Calculated properties

At the rev-vdW-DF2 level, monoclinic Sc2InAl2N5 (C2/m) shows an electron effective mass m* of 0.54 m₀.
According to GGA-PBE, rhombohedral ordered Mg0.5Zn0.5O (R-3m) ((0001) in-plane biaxial strain of -1%) has an electron effective mass m* of 0.27 m₀.
At the GGA-PBE level, AlNbO4 (Imm2) (+2% biaxial strain in the (001) plane) (remark: doubtful) shows an electron effective mass m* of 1.55 m₀.
According to LDA, Ga3P2As (P3m1) (+4.5% shear strain between [11-20] and [0001]) has an electron effective mass m* of 0.17 m₀.
At the GGA-PBEsol level, triclinic ordered Hf0.75Zr0.25O2 (P1) ([010], [001] shear strain component = +4.5%) shows an electron effective mass m* of 1.39 m₀.
At the GGA-PBEsol level, monoclinic ordered Ga0.2Al0.8As (Cm) (ε = -3% along [001], all other strain components zero) (remark: doubtful) shows an electron effective mass m* of 0.31 m₀.
According to GGA-PBEsol, Cu2ZnHfS4 (I-4) has an electron effective mass m* of 0.57 m₀.
According to GGA-PBEsol, TiSiO4 (I41md) has an electron effective mass m* of 1.79 m₀.
According to GGA-PBEsol, orthorhombic LiMnRhO4 (Imma) (-1% [100] uniaxial strain) (remark: doubtful: the gap is so narrow that the bands may be inverted) has an electron effective mass m* of 1.13 m₀.
According to LAK, monoclinic ordered Hf0.5Zr0.5O2 (C2/m) (cell parameters taken from HfTiO4) (remark: doubtful) has an electron effective mass m* of 1.69 m₀.
According to r²SCAN, tetragonal RbAgO (I4/mmm) (ε_biax = -1.5% in the (100) plane, all other strains zero) has an electron effective mass m* of 0.55 m₀.
At the GFN1-xTB (tight binding) level, monoclinic SnGeSi4N8 (Pm) (ε_biax = +3% in the (001) plane, all other strains zero) shows an electron effective mass m* of 1.16 m₀.